First-principles data

When an O atom (bonded to 1 In and 2 Ga at 1.85 to 2.16 Å) in low-density amorphous structure of InGaZnO$_{4}$ at 5.53 grams per cubic centimetre (defect-free, melt-quenched sample 2) is calculated with LAK on r2SCAN geometries (remark: such values missed their lab check; a learned potential made the glass), the ¹⁷O QCC (C_Q) is 3.80 MHz.